| compound | case | method | remark | result |
|---|---|---|---|---|
| amorphous Al2O3 with 7.2×10¹⁴ OH/cm² | reaction [C6H5S]* + MoCl5 → Cl* + [C6H5S]MoCl4 at a full inhibitor layer of benzenethiol (bound by PhSH + OH* → C6H5S* + H2O; 2.7 per nm²), 1.11 nm² slab cell, gas phase at 10 Pa | transition-state theory on HSE06-D3(BJ)//r²SCAN+rVV10 | not checked against measurements; a higher saddle may lie on the way; a lower path may exist; from a constrained structure, not a true saddle; in the adsorbed product the ligand only bridges to the surface; one patch of a glass that a learned potential made; the slab has a lower form; the top may be a constrained point on the way into the layer; with estimated vibrations | log10(net TOF / s⁻¹) at 250 °C, without competing reactions 4.1; log10(net TOF / s⁻¹) at 400 °C, without competing reactions 4.0; log10(net TOF / s⁻¹) at 550 °C, without competing reactions 3.6 |
| bare (111) face of copper | reaction [C4H10O3P]* + Ru(dmbd)(CO)3 → [C4H10O3P]Ru(dmbd)(CO)2* + CO (Ru(dmbd)(CO)3 = tricarbonyl(2,3-dimethylbutadiene)ruthenium) at a full inhibitor layer of butylphosphonic acid (bound by BuPO3H2 → PC4H10O3* + ½ H2; 5.4 per nm²), less one molecule per cell,, 1.48 nm² slab cell, gas phase at 10 Pa | transition-state theory on optB88-vdW//r²SCAN+rVV10 | not checked against measurements; from a constrained structure, not a true saddle; the final products' energy is unknown; the reference layer relaxed to a lower form; with estimated vibrations | log10(net TOF / s⁻¹) at 150 °C, without competing reactions -36.3; log10(net TOF / s⁻¹) at 250 °C, without competing reactions -30.0; log10(net TOF / s⁻¹) at 350 °C, without competing reactions -25.8 |